Simulation summary

When SrCrO3 (space group P4/mmm) (double counting: following, kelvin: 600) is calculated with PBEsol+DMFT at 600 K, the smaller of the magnetic-ion shares of the valence and conduction band edge states in DMFT, taken as 0 when no gap exists or a wide band sets it is 0.0 %.